Calculated properties

| compound | symmetry | system | theory | result | measured |
|---|---|---|---|---|---|
| TiNi2Al | P63/mmc | neutral Ti-on-Ni antisite, 32-atom cell | mBEEF | DOS within ~0.4 eV of EF 0.679 states/eV per atom | - |
| Mn4ZnGa19 | Cm | - | DFT-PBEsol | DOS within ~0.4 eV of EF 0.623 states/eV per atom; spin polarization P close to the Fermi level -15.83 %; largest single-site spin moment (m_max) 1.552 μB | - |
| VMoSb4 | #8 | Re substituting for Mo, 1 out of 6 | optB88-vdW | DOS within ~0.4 eV of EF 0.564 states/eV per atom | - |
| RuPdGa2 | #225 | - | DFT-PBEsol | DOS within ~0.4 eV of EF 0.442 states/eV per atom | - |
| SnGe11 | #146 | Si substituting for Sn, 1 out of 4 | r²SCAN+SOC | DOS within ~0.4 eV of EF 0.036 states/eV per atom | - |
| Zr5In3 | #193 | neutral O at an interstitial site, cell size N_atoms = 32 | DFT (LDA) | DOS within ~0.4 eV of EF 0.993 states/eV per atom | - |
| Y2Pd6P3 | #157 | - | r²SCAN-L | DOS within ~0.4 eV of EF 0.446 states/eV per atom | - |
| LaYAuSi3 | #69 | neutral Si interstitial, cell size N_atoms = 24 | DFT-HSE06 | DOS within ~0.4 eV of EF 0.242 states/eV per atom | - |
| Cu3SbTe3S | #8 | - | DFT (LDA) | DOS within ~0.4 eV of EF 0.458 states/eV per atom | - |
| Zr5Ir3 | #193 | - | r²SCAN+SOC | DOS within ~0.4 eV of EF 0.817 states/eV per atom | - |
| D88 Ti5Si3 | - | Cd substituting for Ti (15-fold site), 1 out of 20 | DFT-HSE06 | DOS within ~0.4 eV of EF 0.413 states/eV per atom | - |
| 2H-TaS2 | P63/mmc | - | r²SCAN+D3(BJ) | DOS within ~0.4 eV of EF 0.616 states/eV per atom | - |
| La6InGe2 | #189 | - | DFT-PBEsol | DOS within ~0.4 eV of EF 1.082 states/eV per atom | - |
| Ba2PdCu3Sb4 | #115 | neutral Ba vacancy, cell size N_atoms = 30 | SG4 | DOS within ~0.4 eV of EF 0.443 states/eV per atom | - |
| TiMo3S7Se | Pm | neutral S vacancy (site 4 of 7), 24-atom cell | rVV10 | DOS within ~0.4 eV of EF 0.217 states/eV per atom | - |
| Hf2CoAl3 | #194 | neutral antisite Al on the Hf sublattice, cell size N_atoms = 36 | DFT-r2SCAN | DOS within ~0.4 eV of EF 0.549 states/eV per atom; spin polarization P close to the Fermi level 11.96 %; M_tot per cell 9.271 μB; largest single-site spin moment (m_max) 1.146 μB | - |
| Ti3Zn | Pm-3m | - | DFT (LDA) | DOS within ~0.4 eV of EF 1.219 states/eV per atom | - |
| W3VS4Se4 | #156 | neutral Se vacancy (site 3 of 4), cell size N_atoms = 36 | HSE06+D3(BJ) | DOS within ~0.4 eV of EF 0.046 states/eV per atom; spin polarization P close to the Fermi level 20.57 %; M_tot per cell 3.038 μB; largest single-site spin moment (m_max) 1.139 μB | - |
| L21 Co2MnGa | - | - | rev-vdW-DF2 | DOS within ~0.4 eV of EF 0.705 states/eV per atom; spin polarization P close to the Fermi level 61.85 %; largest single-site spin moment (m_max) 2.630 μB | ordered moment = 3 μB (L21, for Mn) |
| Sr2Ag3Zn | #69 | Ga substituting for Zn, 1 out of 6 | vdW-DF-cx | DOS within ~0.4 eV of EF 0.522 states/eV per atom | - |
| MgScAu | P-62m | Zn substituting for Au (next to 3 Mg and 6 Sc), 1 in 9 | r²SCAN+SOC | DOS within ~0.4 eV of EF 0.731 states/eV per atom | - |
| La3Y5S8 | #166 | - | HISS | DOS within ~0.4 eV of EF 0.394 states/eV per atom | - |
| Na6CdGe2 | #12 | Al substituting for Cd, 1 out of 4 | DFT-HSE06 | DOS within ~0.4 eV of EF 0.182 states/eV per atom | - |
| Hf2Ta2C3N | #47 | neutral C vacancy (next to 4 Hf and 2 Ta), cell size N_atoms = 32 | DFT-HSE06 | DOS within ~0.4 eV of EF 0.232 states/eV per atom | - |